non-crystalline InGaZnO4, In atom (neighbours O at 2.09, 2.09, 2.14 and 2.30 Å; H at 1.84 Å; nearest metal Ga at 3.14 Å; 1.84 Å from the defect) at an O vacancy holding one H (charge -1; as H on metal; the missing O was bonded to 1 In, 2 Ga and 1 Zn; nearest metals Ga at 2.0 Å, Zn at 2.0 Å, Ga at 2.2 Å, In at 2.4 Å and Zn at 3.3 Å); LAK on r²SCAN geometries (remark: such values missed their lab check, which had only other elements; a learned potential made the glass; it may ionize in a larger cell; metals trap two of the electrons, and in HSE06 such forms are almost never as stable as charge +1); ¹¹⁵In C_Q: -166 MHz; asymmetry ηQ of the quadrupole coupling tensor: 0.77